We ran r2SCAN+rVV10 on polar orthorhombic (Pca21) HfO₂ with Nd on 6.25% of the cation sites and compensating vacancies on 1.56% of the O sites ((001) film, in-plane biaxial strain 0%, a single quasi-random Hf₃₀Nd₂O₆₃ configuration) and found that its average Born effective charge of Nd is 4.15 e, its average Born effective charge of Hf is 5.18 e and its average Born effective charge of O is -2.60 e.